AgAuIn4 (space group P4/mmm) was studied in DFT (r2SCAN), where its shear modulus equals 20.2 GPa, its modulus of elasticity equals 54.5 GPa, its Poisson's ratio (μ) equals 0.35, its D_calc equals 8.86 g/cm^3, its K equals 60.7 GPa and its Ranganathan–Ostoja-Starzewski anisotropy index equals 0.25.

cubic ScPdCu4 intermetallic (space group F-43m, #216) was studied in DFT (r2SCAN), where its shear modulus equals 53.8 GPa, its modulus of elasticity equals 144 GPa, its Poisson's ratio (μ) equals 0.34, its D_calc equals 8.37 g/cm^3, its K equals 148 GPa and its Ranganathan–Ostoja-Starzewski anisotropy index equals 0.02.

Within DFT (r2SCAN), monoclinic ordered Ge0.5Si0.5 (space group C2/m, #12) is found to have a shear modulus of 55.5 GPa, a modulus of elasticity of 135 GPa, a Poisson's ratio (μ) of 0.22, a D_calc of 3.82 g/cm^3, a K of 79.9 GPa and a Ranganathan–Ostoja-Starzewski anisotropy index of 0.19.

Within r2SCAN+rVV10, tetragonal Ag2MgSnSe4 (silver magnesium tin selenide) (space group I-42m, #121) is found to have a shear modulus of 11.7 GPa, a modulus of elasticity of 32.7 GPa, a Poisson's ratio (μ) of 0.39, a D_calc of 5.19 g/cm^3, a K of 51.7 GPa and a Ranganathan–Ostoja-Starzewski anisotropy index of 1.2.

MnFeRuAl (space group F-43m) was studied in DFT (r2SCAN), where its shear modulus equals 75.6 GPa, its modulus of elasticity equals 195 GPa, its Poisson's ratio (μ) equals 0.29, its D_calc equals 7.71 g/cm^3, its K equals 154 GPa and its Ranganathan–Ostoja-Starzewski anisotropy index equals 3.1.

tetragonal NbW5Mo4 intermetallic (space group P4/mmm, #123) was studied in DFT (r2SCAN), where its shear modulus equals 133 GPa, its modulus of elasticity equals 345 GPa, its Poisson's ratio (μ) equals 0.30, its D_calc equals 14.5 g/cm^3, its K equals 286 GPa and its Ranganathan–Ostoja-Starzewski anisotropy index equals 0.13.

CoCu3Ga6 (space group P3m1) was studied in DFT (r2SCAN), where its shear modulus equals 57.6 GPa, its modulus of elasticity equals 148 GPa, its Poisson's ratio (μ) equals 0.29, its D_calc equals 7.73 g/cm^3, its K equals 116 GPa and its Ranganathan–Ostoja-Starzewski anisotropy index equals 0.63.

triclinic FeAl2Se3S (space group P1, #1) was studied in DFT (r2SCAN), where its shear modulus equals 24.1 GPa, its modulus of elasticity equals 60.9 GPa, its Poisson's ratio (μ) equals 0.27, its D_calc equals 3.80 g/cm^3, its K equals 43.0 GPa and its Ranganathan–Ostoja-Starzewski anisotropy index equals 1.1.

tetragonal ZrNbSb (zirconium niobium antimonide) (space group I4/mmm, #139) was studied in DFT (r2SCAN), where its shear modulus equals 42.8 GPa, its modulus of elasticity equals 116 GPa, its Poisson's ratio (μ) equals 0.35, its D_calc equals 7.99 g/cm^3, its K equals 132 GPa and its Ranganathan–Ostoja-Starzewski anisotropy index equals 4.2.

Within DFT (r2SCAN), orthorhombic La2YRhPd2Sn3 (space group Amm2, #38) is found to have a shear modulus of 42.0 GPa, a modulus of elasticity of 110 GPa, a Poisson's ratio (μ) of 0.31, a D_calc of 8.34 g/cm^3, a K of 96.1 GPa and a Ranganathan–Ostoja-Starzewski anisotropy index of 0.20.

Within DFT (r2SCAN), orthorhombic DyCrB4 (dysprosium chromium boride) (space group Pbam, #55) is found to have a shear modulus of 214 GPa, a modulus of elasticity of 478 GPa, a Poisson's ratio (μ) of 0.12, a D_calc of 7.28 g/cm^3, a K of 206 GPa and a Ranganathan–Ostoja-Starzewski anisotropy index of 0.07.

Within DFT (r2SCAN), Fe2Pd8Bi (space group C2/m) is found to have a shear modulus of 42.7 GPa, a modulus of elasticity of 117 GPa, a Poisson's ratio (μ) of 0.37, a D_calc of 11.4 g/cm^3, a K of 156 GPa and a Ranganathan–Ostoja-Starzewski anisotropy index of 0.92.

CuCoF7 (space group Imma) was studied in r2SCAN+U, where its shear modulus equals 22.3 GPa, its modulus of elasticity equals 54.6 GPa, its Poisson's ratio (μ) equals 0.22, its D_calc equals 3.67 g/cm^3, its K equals 14.6 GPa and its Ranganathan–Ostoja-Starzewski anisotropy index equals 6.7.

Within DFT (r2SCAN), hexagonal Mg7Cu intermetallic (space group P-6m2, #187) is found to have a shear modulus of 26.9 GPa, a modulus of elasticity of 67.3 GPa, a Poisson's ratio (μ) of 0.25, a D_calc of 2.37 g/cm^3, a K of 45.5 GPa and a Ranganathan–Ostoja-Starzewski anisotropy index of 0.02.

Within DFT (r2SCAN), monoclinic Mg3Ru5P4 (magnesium ruthenium phosphide) (space group Pm, #6) is found to have a shear modulus of 72.8 GPa, a modulus of elasticity of 192 GPa, a Poisson's ratio (μ) of 0.32, a D_calc of 6.89 g/cm^3, a K of 171 GPa and a Ranganathan–Ostoja-Starzewski anisotropy index of 0.47.

tetragonal ZrNi5Sb (zirconium nickel antimonide) (space group P4/mmm, #123) was studied in DFT (r2SCAN), where its shear modulus equals 45.1 GPa, its modulus of elasticity equals 123 GPa, its Poisson's ratio (μ) equals 0.37, its D_calc equals 8.48 g/cm^3, its K equals 156 GPa and its Ranganathan–Ostoja-Starzewski anisotropy index equals 0.72.